DFT results

Calculations on alpha-ZrSi (+1.5% (001) biaxial strain) with PBEsol yield a longest Si bond length in the first coordination shell of 2.918 Å and a (001) out-of-plane strain of -0.755 %.
Calculations on orthorhombic FeNiB2 (Amm2) (-2.4% (001) biaxial strain) with PBE yield an a of 2.923 Å, a unit-cell edge length b of 2.844 Å, a lattice parameter c of 7.496 Å, a ρ of 7.257 g/cm³, an avg. NN distance rNN of 1.958 Å and a distance from iron to the closest atom in its first coordination shell of 2.107 Å.